Tb3CuO6 in No. 2, element: O, hole: whole
functional: r²SCAN
energy separation from the first inflection point to the first maximum: 0.4 eV